[r2SCAN meta-GGA] C [Fd-3m], under a constant hydrostatic pressure of 4 GPa, in tension along [100], other stresses relaxed, stress and strain counted from the hydrostatic state (remark: past the first instability in r2SCAN): strain enthalpy at 32.5% tensile strain = 1538.8 meV atom⁻¹, strain enthalpy at 35% tensile strain = 1737.1 meV atom⁻¹, strain enthalpy at 37.5% tensile strain = 1939.5 meV atom⁻¹, strain enthalpy at 40% tensile strain = 2143.9 meV atom⁻¹, strain enthalpy at 42.5% tensile strain = 2347.8 meV atom⁻¹
[r2SCAN meta-GGA] CoSi2 [Fm-3m], fluorite-type structure, under a constant hydrostatic pressure of 4 GPa, in shear on (001) along [110], other stresses relaxed, stress and strain counted from the hydrostatic state (remark: past the first instability in r2SCAN): strain enthalpy ΔH at shear strain γ = 14% = 70.7 meV atom⁻¹
[r2SCAN meta-GGA] copper [Fm-3m], under a constant hydrostatic pressure of 8 GPa, in tension along [100], other stresses relaxed, stress and strain counted from the hydrostatic state (remark: past the first instability in r2SCAN): strain enthalpy at 25% tensile strain = 242.7 meV atom⁻¹, strain enthalpy at 27.5% tensile strain = 289.5 meV atom⁻¹, strain enthalpy at 30% tensile strain = 338.6 meV atom⁻¹, strain enthalpy at 32.5% tensile strain = 389.5 meV atom⁻¹, strain enthalpy at 35% tensile strain = 441.4 meV atom⁻¹, strain enthalpy at 37.5% tensile strain = 493.9 meV atom⁻¹
[r2SCAN meta-GGA] silicon [Fd-3m], under a constant hydrostatic pressure of 8 GPa, in tension along [100], other stresses relaxed, stress and strain counted from the hydrostatic state: strain enthalpy at 1% tensile strain = 0.8 meV atom⁻¹, strain enthalpy at 2.5% tensile strain = 5.3 meV atom⁻¹, strain enthalpy at 5% tensile strain = 21.3 meV atom⁻¹, strain enthalpy at 7.5% tensile strain = 48.5 meV atom⁻¹, strain enthalpy at 10% tensile strain = 86.8 meV atom⁻¹, strain enthalpy at 12.5% tensile strain = 136.3 meV atom⁻¹
[r2SCAN meta-GGA] tantalum nitride [P-6m2], WC-type structure, under a constant hydrostatic tension of 2 GPa, in tension along [2-1-10], other stresses relaxed, stress and strain counted from the hydrostatic state: strain enthalpy at 1% tensile strain = 1.9 meV atom⁻¹, strain enthalpy at 2.5% tensile strain = 11.7 meV atom⁻¹, strain enthalpy at 5% tensile strain = 45.1 meV atom⁻¹, strain enthalpy at 7.5% tensile strain = 96.7 meV atom⁻¹, strain enthalpy at 10% tensile strain = 163.1 meV atom⁻¹, strain enthalpy at 12.5% tensile strain = 241.4 meV atom⁻¹
[r2SCAN meta-GGA] gallium arsenide [F-43m], under a constant hydrostatic tension of 2 GPa, in shear on (111) along [11-2], other stresses relaxed, stress and strain counted from the hydrostatic state: strain enthalpy ΔH at shear strain γ = 42% = 301.8 meV atom⁻¹, strain enthalpy ΔH at shear strain γ = 45.5% = 336.8 meV atom⁻¹, strain enthalpy ΔH at shear strain γ = 49% = 370.8 meV atom⁻¹, strain enthalpy ΔH at shear strain γ = 52.5% = 403.9 meV atom⁻¹
[r2SCAN meta-GGA] indium phosphide [F-43m], under a constant hydrostatic pressure of 4 GPa, in tension along [100], other stresses relaxed, stress and strain counted from the hydrostatic state (remark: past the first instability in r2SCAN): strain enthalpy at 27.5% tensile strain = 404.4 meV atom⁻¹, strain enthalpy at 30% tensile strain = 475.8 meV atom⁻¹, strain enthalpy at 32.5% tensile strain = 548.4 meV atom⁻¹, strain enthalpy at 35% tensile strain = 620.2 meV atom⁻¹, strain enthalpy at 37.5% tensile strain = 687.1 meV atom⁻¹
[r2SCAN meta-GGA] titanium nitride [Fm-3m], under a constant hydrostatic tension of 2 GPa, in tension along [111], other stresses relaxed, stress and strain counted from the hydrostatic state (remark: past the first instability in r2SCAN): strain enthalpy at 30% tensile strain = 949.2 meV atom⁻¹, strain enthalpy at 32.5% tensile strain = 1087.9 meV atom⁻¹, strain enthalpy at 35% tensile strain = 1231.3 meV atom⁻¹, strain enthalpy at 37.5% tensile strain = 1378.3 meV atom⁻¹, strain enthalpy at 40% tensile strain = 1527.9 meV atom⁻¹, strain enthalpy at 42.5% tensile strain = 1678.7 meV atom⁻¹
[r2SCAN meta-GGA] molybdenum disilicide [I4/mmm], C11b structure, under a constant hydrostatic tension of 2 GPa, in tension along [100], other stresses relaxed, stress and strain counted from the hydrostatic state: strain enthalpy at 1% tensile strain = 1.6 meV atom⁻¹, strain enthalpy at 2.5% tensile strain = 9.5 meV atom⁻¹, strain enthalpy at 5% tensile strain = 36.4 meV atom⁻¹, strain enthalpy at 7.5% tensile strain = 78.2 meV atom⁻¹, strain enthalpy at 10% tensile strain = 132.7 meV atom⁻¹, strain enthalpy at 12.5% tensile strain = 197.8 meV atom⁻¹
[r2SCAN meta-GGA] W [Im-3m], under a constant hydrostatic pressure of 4 GPa, in tension along [111], other stresses relaxed, stress and strain counted from the hydrostatic state: strain enthalpy at 15% tensile strain = 291.5 meV atom⁻¹, strain enthalpy at 17.5% tensile strain = 374.9 meV atom⁻¹, strain enthalpy at 20% tensile strain = 464.5 meV atom⁻¹, strain enthalpy at 22.5% tensile strain = 558.8 meV atom⁻¹, strain enthalpy at 25% tensile strain = 656.1 meV atom⁻¹, strain enthalpy at 27.5% tensile strain = 752.6 meV atom⁻¹
[r2SCAN meta-GGA] tungsten disilicide [I4/mmm], C11b structure, under a constant hydrostatic pressure of 4 GPa, in shear on (110) along [1-11], other stresses relaxed, stress and strain counted from the hydrostatic state: strain enthalpy ΔH at shear strain γ = 1.4% = 1.7 meV atom⁻¹, strain enthalpy ΔH at shear strain γ = 3.5% = 10.7 meV atom⁻¹, strain enthalpy ΔH at shear strain γ = 7% = 42.3 meV atom⁻¹, strain enthalpy ΔH at shear strain γ = 10.5% = 92.9 meV atom⁻¹, strain enthalpy ΔH at shear strain γ = 14% = 159.4 meV atom⁻¹, strain enthalpy ΔH at shear strain γ = 17.5% = 238.1 meV atom⁻¹
[r2SCAN meta-GGA] AlN [P63mc], wurtzite structure, under a constant hydrostatic tension of 2 GPa, in tension along [2-1-10], other stresses relaxed, stress and strain counted from the hydrostatic state: strain enthalpy at 1% tensile strain = 1.1 meV atom⁻¹, strain enthalpy at 2.5% tensile strain = 6.7 meV atom⁻¹, strain enthalpy at 5% tensile strain = 25.7 meV atom⁻¹, strain enthalpy at 7.5% tensile strain = 55.2 meV atom⁻¹, strain enthalpy at 10% tensile strain = 93.4 meV atom⁻¹, strain enthalpy at 12.5% tensile strain = 138.7 meV atom⁻¹
[r2SCAN meta-GGA] rhodium [Fm-3m], under a constant hydrostatic tension of 2 GPa, in tension along [100], other stresses relaxed, stress and strain counted from the hydrostatic state (remark: run without spin, though a magnetic state lies lower at the highest stress; past the first instability in r2SCAN): strain enthalpy at 27.5% tensile strain = 565.5 meV atom⁻¹, strain enthalpy at 30% tensile strain = 632.3 meV atom⁻¹, strain enthalpy at 32.5% tensile strain = 698.4 meV atom⁻¹, strain enthalpy at 35% tensile strain = 763.4 meV atom⁻¹